First-principles data

We ran DFT-r2SCAN on Ag3ZnIn3 in R-3 and found that its calculated Eg is 0.00 eV.